DFT results

Calculations on the reaction ZrCl4 → ZrCl3* + Cl* (dissociative adsorption) on bare Si(100), with buckled dimers (p(2×2)) (1.18 nm² cell) with HSE06-D3(BJ)//r2SCAN+rVV10 (remark: not checked against measurements) yield an E(pre-reaction complex) − E(surface) − E(gas-phase reactant) of -1.90 eV, an E_rxn of the product vs. separated reactants of -1.98 eV and a reaction energy (from the separated reactants to the product, at the best site found) of -2.56 eV. With DFT-HSE06, we obtain for an oxygen–oxygen defect pair (O(N)–O(i)) in beta-silicon nitride (charge 0, spin 1/2, on the N site with 3 Si at a mean 1.73 Å, about Cs symmetry, nucleus: Si with 4 N at 1.71 to 1.77 Å, 2.92 Å from the atom with the most spin, mean of 2 alike) (remark: the isotropic part lacks core polarization) a weakest principal silicon-29 hyperfine coupling of 6.85 MHz, a ²⁹Si A-tensor principal component of second-largest magnitude of 9.21 MHz and a ²⁹Si A-tensor eigenvalue of greatest magnitude of 9.38 MHz. With ωB97M-V//ωB97X-D3(BJ), we obtain for the gas-phase dissociation AsF⁺ → As + F⁺ (remark: not checked against measurements) a dissociation energy (T = 0 K) of 12.43 eV. With r2SCAN+rVV10, we obtain for the Au_2 cluster on H-terminated 4H-SiC(0001) (one H per top-layer Si atom) (lowest form found, including any reaction with the surface) (remark: this method missed its lab check; it reacts with the surface, and a lower structure may well be missing) an island binding energy per atom with respect to well-separated adatoms (> 0 if bound) of 1.04 eV, a per-atom energy with the bulk metal as zero of 1.50 eV and a per-atom atomisation energy of the adsorbed cluster into gas-phase atoms, leaving the clean slab of 2.32 eV. With r2SCAN+rVV10, we obtain for the reaction O-H* + Hf(NO3)4 → O-Hf(NO3)3* + HNO3 on model native oxide of Mo: a-MoO3, 4.1 OH nm⁻² (1.46 nm² cell) (remark: not checked against measurements; a structure isn't fully relaxed; one patch of a glass that a learned potential made) a reaction energy to the fully separated products, referenced to the separated reactants of -0.55 eV. With DFT-r2SCAN, we obtain for an In atom (with a share of the trapped electrons; neighbours O at 2.10, 2.19, 2.29 and 2.38 Å; nearest metal Ga at 3.05 Å; 4.1 Å from the defect) at interstitial H (charge -1; as a hydroxyl; nearest metals Zn at 2.3 Å, Ga at 2.4 Å, In at 2.6 Å, In at 2.6 Å and In at 2.9 Å) in amorphous In-Ga-Zn-O (In:Ga:Zn = 10:1:1) (remark: not checked against measurements; a learned potential made the glass; it may ionize in a larger cell; metals trap two of the electrons, and in HSE06 such forms are almost never as stable as charge +1; includes a lasting rearrangement of the glass; without the cell's charged background, about 0.2 eV higher per unit of positive charge; with the core hole its sign may differ) a ΔEB(In 1s, initial state) with respect to the pristine-film In average of 0.59 eV and a defect-induced initial-state shift in the In 1s binding energy of the same atom of 0.56 eV. Calculations on an O atom (of a hydroxyl; neighbours Zn at 2.01 Å (which has 4 O), In at 2.26 Å (6 O), In at 2.29 Å (3 O); H at 0.972 Å; 0.97 Å from the defect) at interstitial H (charge -1; as a hydroxyl; nearest metals Zn at 2.4 Å, Ga at 2.6 Å, In at 2.6 Å, In at 2.7 Å and Ga at 2.9 Å) in low-density a-InGaZnO4 model with ρ = 5.24 g·cm⁻³ with DFT-r2SCAN (remark: not checked against measurements; a learned potential made the glass; metals trap two of the electrons, and in HSE06 such forms are almost never as stable as charge +1; without the cell's charged background, about 0.2 eV higher per unit of positive charge; with the core hole its sign may differ) yield a ΔEB(O 1s, initial state) with respect to the pristine-film O average of 0.84 eV and a defect-induced initial-state shift in the O 1s binding energy of the same atom of 1.85 eV. Calculations on the N-for-O substitution in amorphous In-Ga oxide with 3 In to every 1 Ga (charge -1, as a nitride ion, with N bonded to Ga at 1.86 Å, Ga at 2.01 Å, Ga at 2.06 Å, In at 2.08 Å) with DFT-r2SCAN (remark: a learned potential made the glass) yield a largest harmonic vibrational wavenumber with only the defect atoms free to move of 721 cm⁻¹ and a Bader charge on that N atom of -1.55 e. Calculations on the gas-phase reaction WMeCl5 → WCl5 + Me with a collision-limit estimate on ωB97M(2)//PBE0-D3(BJ) (remark: not checked against measurements; spin-orbit coupling is treated only roughly) yield a maximum possible log10 k∞ at 200 °C, k∞ in s⁻¹ of 6.5, a maximum possible log10 k∞ at 300 °C, k∞ in s⁻¹ of 8.4 and a maximum possible log10 k∞ at 400 °C, k∞ in s⁻¹ of 9.8. Calculations on gaseous 1,2,4,5-C6H2F4 (name: 1,2,4,5-tetrafluorobenzene) with binary-encounter-Bethe (BEB) theory on Hartree-Fock orbitals with an ωB97M-V threshold (remark: not checked against measurements) yield an electron energy at the peak of the ionisation cross section of 100 eV. With HSE06-D3(BJ)//r2SCAN+rVV10, we obtain for the etch step (*O)2SiF2 + CHF3(g) → (*O)SiF3 + *OCHF2 (CHF3 breaking the Si-O back bond; once the site has reacted with 1 HF) on low-cristobalite SiO2(101) carrying 4.9 single silanol (≡Si–OH) sites per nm² (1.63 nm² cell) a calculated gap between the highest occupied and lowest unoccupied levels of the thin slab before reaction, including surface states of 7.72 eV, a highest occupied level of the slab relative to the vacuum level before reaction of -9.16 eV, a slab conduction band minimum (CBM) including surface states, relative to vacuum, before reaction of -1.44 eV, a calculated Eg of the thin slab at the TS, surface states included of 3.73 eV and a calculated E_gap (thin slab, incl. surface states, products adsorbed) of 7.71 eV. Calculations on MoBr2 on Mo(321) with rev-vdW-DF2 (remark: some starts fell apart, so it may be short-lived) yield a shortest molybdenum-molybdenum bond from adsorbate to surface of 2.40 Å, a shortest Br–Mo bond length between adsorbate and surface of 2.66 Å and a longest Mo–Br bond in the adsorbed species of 2.76 Å. With ωB97M(2)//PBE0-D3(BJ), we obtain for the gas-phase reaction Fe(CO)4(NCMe) → Fe(CO)4 + MeCN (NCMe: acetonitrile) (remark: this method missed its lab check; far from the other functionals; a ground state's spin is unsure) an enthalpy of bond dissociation at 298 K of 179.2 kJ/mol. Calculations on a Si atom (bonded to 4 Si at 2.38 to 2.54 Å; 1.4 Å from the defect's centre; 0.3 Å into the Si0.75Ge0.25 from the interface) at an O vacancy (charge 0; 0.9 Å into the amorphous SiO2 from the interface) in a stack of SiO2/Si0.75Ge0.25(110) strained to Si with HSE06 ΔSCF (remark: atoms' shifts narrowly missed their lab check; one small model of the interface; the frozen core made Si's shifts 12% too large in test molecules) yield a Si 2p core-level shift relative to the mean binding energy inside defect-free Si0.75Ge0.25 of 0.40 eV. With PBEsol ΔSCF on HSE06 geometries, we obtain for an O atom (bonded to 2 Si at 1.62 Å with an angle of 149°; 1.6 Å from the defect's centre; 1.8 Å into the amorphous SiO2 from the interface) at a Si dangling bond (backed by two O and one Si) (charge 0; spin moment 1 μB; 1.4 Å into the amorphous SiO2 from the interface) in a stack of Si(110)–SiO2 interface (remark: atoms' shifts narrowly missed their lab check; one small model of the interface) an O 1s initial-state shift with respect to the average binding energy in the interior of the amorphous SiO2 without the defect of 0.10 eV and a final-state term in ΔEB(O 1s), taking the interior mean of the defect-free amorphous SiO2 as zero of -0.90 eV. Calculations on tellurium incorporated on the arsenic sublattice in zincblende indium arsenide (with the pure elements as reservoirs) with DFT-HSE06 (remark: not checked against measurements) yield a formation energy for EF in the middle of the band gap of -0.46 eV, a ground-state defect charge for EF − EV = Eg/2 of 1 e and an E_form at the VBM (q = +1) of -0.68 eV.